Formula	Method	Relaxation energy of the first electron [eV]	Optical depth of the first electron [eV]	Correlation energy U [eV]	Binding energy [eV]
single Si dopant in the polar phase of HfO2 at a relative chemical potential Δμ(O) of −1.8 eV	VASP (HSE06 single points, Freysoldt)	1.86	2.77	0.0344	0.000